* Cu3AgI4 in P-43m: r2SCAN (remark: doubtful: it includes the strain energy of another functional's geometry) alloy formation enthalpy from the F-43m parent compounds CuI and AgI 10.70 meV atom⁻¹